Fr2RbNbF6 (space group Fm-3m) by r²SCAN → theoretical direct band gap 0.81 eV, theoretical energy gap including spin-orbit interaction 0.80 eV
monoclinic Fe(H2PO4)2·2H2O (space group P2_1/c) by HSE → theoretical direct band gap 4.35 eV
K2ReF7 (space group C2/c) by HSE → theoretical direct band gap 3.64 eV
monoclinic C18H18OSi (space group P2_1) by HSE → theoretical direct band gap 4.00 eV, theoretical energy gap including spin-orbit interaction 3.97 eV
NaCeVO5 (space group C2/c) by HSE → theoretical direct band gap 3.96 eV, theoretical energy gap including spin-orbit interaction 3.87 eV, theoretical smallest direct gap including spin–orbit coupling (SOC) 3.87 eV
tetragonal Cs2OsCl5F (space group I4mm) by HSE → theoretical direct band gap 1.86 eV
Rb2LiSbS4 (space group Fddd) by r2SCAN+rVV10 → theoretical direct band gap 2.44 eV, theoretical energy gap including spin-orbit interaction 2.36 eV
triclinic C14H16N2O5S (space group P-1) by HSE → theoretical direct band gap 4.01 eV, theoretical energy gap including spin-orbit interaction 3.94 eV
orthorhombic Ba2InGaO5 (space group Imma) by GW (G₀W₀@r2SCAN) → theoretical direct band gap 3.38 eV, Z(VBM) 0.78, quasiparticle weight at the conduction band minimum 0.84, theoretical energy gap including spin-orbit interaction 3.38 eV, theoretical smallest direct gap including spin–orbit coupling (SOC) 3.38 eV
ZnIn2GeO6 (space group R3) by HSE → theoretical direct band gap 3.35 eV, theoretical energy gap including spin-orbit interaction 3.23 eV
orthorhombic CsHgAlF6 (space group Imma) by HSE → theoretical direct band gap 4.58 eV, theoretical energy gap including spin-orbit interaction 4.47 eV, theoretical smallest direct gap including spin–orbit coupling (SOC) 4.47 eV
rhombohedral Ba3MnUS6 (space group R-3c) by HSE → theoretical direct band gap 2.23 eV